Computed values

Task: estimate the r2SCAN+rVV10 result for monoclinic I4In2Sr (C2/m, No. 12) ((010) biaxial strain, ε = -0.8%).
Answer: energy relative to the unstrained cell 0.344 meV/atom and mean in-plane stress, positive in tension -0.166 GPa

Task: estimate the mBEEF result for tetragonal Ag2CdS4Zr (I-42m, No. 121) (biaxially strained by -1.5% in the (100) plane, cell otherwise fixed).
Answer: energy relative to the unstrained cell 4.377 meV/atom and mean in-plane stress, positive in tension -1.669 GPa

Task: estimate the OFR2 result for tetragonal AlB2N3 (P-4m2, No. 115) ((001) biaxial strain, ε = +1%).
Answer: energy relative to the unstrained cell 2.563 meV/atom and mean in-plane stress, positive in tension 5.904 GPa

Task: estimate the PET-OMAD-S (machine-learned potential) result for orthorhombic Nb (Fddd, No. 70) ((010) biaxial strain, ε = +0.75%).
Answer: energy relative to the unstrained cell 1.050 meV/atom and mean in-plane stress, positive in tension 1.208 GPa

Task: estimate the DFT-LDA result for tetragonal Al2Se4Te (I4/m, No. 87) ((001) biaxial strain, ε = -1%).
Answer: energy relative to the unstrained cell 1.076 meV/atom and mean in-plane stress, positive in tension -0.621 GPa

Q: What does DFT-LDA give for trigonal CHf2N4 (P-3m1, No. 164) (uniaxial ε_[0001] = +2%, ε_⊥ = 0)?
A: The energy relative to the unstrained cell is 4.984 meV/atom and the uniaxial stress, positive in tension is 6.942 GPa.

Task: estimate the WC result for cubic AlN (Fm-3m, No. 225) ((001) biaxial strain, ε = +2.4%).
Answer: energy relative to the unstrained cell 13.07 meV/atom and mean in-plane stress, positive in tension 10.16 GPa

Task: estimate the r2SCAN meta-GGA result for trigonal Si7Sn (P3m1, No. 156) ((0001) biaxial strain, ε = +1.2%).
Answer: energy relative to the unstrained cell 3.913 meV/atom, mean in-plane stress, positive in tension 2.384 GPa and density of states within about 0.2 eV of the Fermi level 0.057 states/eV per atom

Q: What does MACE-MPA-0 (machine-learned potential) give for L12 TiCo3 (Pm-3m) (-3.6% biaxial strain in the (111) plane, other dimensions held)?
A: The energy relative to the unstrained cell is 46.62 meV/atom and the mean in-plane stress, positive in tension is -19.78 GPa.

Q: What does r2SCAN meta-GGA give for hexagonal AuGeLu (P6_3mc, No. 186) (uniaxially strained by +2% along [1-100])?
A: The energy relative to the unstrained cell is 2.750 meV/atom and the uniaxial stress, positive in tension is 2.145 GPa.

Q: What does r2SCAN meta-GGA give for Ruddlesden–Popper O10Sr4Ti3 ((001) biaxial strain, ε = +0.5%)?
A: The energy relative to the unstrained cell is 0.645 meV/atom and the mean in-plane stress, positive in tension is 1.621 GPa.

Q: What does r2SCAN+rVV10 give for SnTe (R-3m) (-0.75% biaxial strain in the (0001) plane)?
A: The energy relative to the unstrained cell is 0.928 meV/atom and the mean in-plane stress, positive in tension is -0.600 GPa.

Q: What does DFT (PBEsol) give for monoclinic Cd6S3SeTe2 (C2, No. 5) (strained +1.2% in shear between [100] and [010])?
A: The energy relative to the unstrained cell is 0.267 meV/atom and the shear stress is 0.253 GPa.

Q: What does PET-OMat-S (machine-learned potential) give for Sr2CdAsSb (Cmc21) (+0.5% biaxial strain in the (010) plane)?
A: The energy relative to the unstrained cell is 0.389 meV/atom and the mean in-plane stress, positive in tension is 0.370 GPa.

Q: What does DFT (PBEsol) give for orthorhombic Al2GaP3 (Imm2, No. 44) ((001) biaxial strain, ε = +2%)?
A: The energy relative to the unstrained cell is 6.339 meV/atom and the mean in-plane stress, positive in tension is 2.453 GPa.

Q: What does r2SCAN meta-GGA give for monoclinic PSbSiZn (Cc, No. 9) ((001) biaxial strain, ε = +0.75%)?
A: The energy relative to the unstrained cell is 0.898 meV/atom and the mean in-plane stress, positive in tension is 0.832 GPa.